{"compound": "InGaZnO4", "space_group": "P2/m", "system": "native Ga interstitial (Ga_i), Ga and Zn ordered in rows, charge +2, spin 1/2, about Cs symmetry, nucleus: O with 1 Zn at 2.04 Å and 3 In at 2.10 to 2.16 Å, 2.1 Å from the atom with the most spin, mean of 2 alike", "method": "r²SCAN on HSE06 geometries", "remark": "this charge is never the stable one; the sign means little, as η is near 1", "quadrupolar coupling constant χ of oxygen-17 [MHz]": -1.71}
{"compound": "alpha-quartz SiO2", "space_group": "P3221", "system": "Ir-on-Si substitution (Ir_Si), charge -3, spin 1, about C1 symmetry, nucleus: O with 1 Si at 1.69 Å and 1 Ir at 1.91 Å, part of the defect, 1.91 Å from the atom with the most spin", "method": "HSE06 hybrid DFT", "remark": "the ground state is unsure; the sign means little, as η is near 1", "quadrupolar coupling constant χ of oxygen-17 [MHz]": -6.63, "asymmetry parameter of the electric-field-gradient (EFG) tensor": 0.96}
{"compound": "monoclinic HfO2", "space_group": "P21/c", "system": "B on Hf's site, charge 0, spin 1/2, about C1 symmetry, nucleus: O with 3 Hf at 2.05 to 2.10 Å, 2.83 Å from the atom with the most spin", "method": "r²SCAN on HSE06 geometries", "quadrupolar coupling constant χ of oxygen-17 [MHz]": 0.93, "Voronoi atomic spin population ρ [electrons]": 0.017}
{"compound": "β-Ga2O3", "space_group": "C2/m", "system": "N–vacancy complex (N_O–V_Ga), charge +3, spin 1/2, on the Ga site with 4 O at a mean 1.84 Å and the O site with 3 Ga at a mean 1.91 Å, about Cs symmetry, nucleus: O with 1 N at 1.32 Å, 1.32 Å from the atom with the most spin", "method": "r²SCAN on HSE06 geometries", "quadrupolar coupling constant χ of oxygen-17 [MHz]": -14.4, "Voronoi atomic spin population ρ [electrons]": 0.146}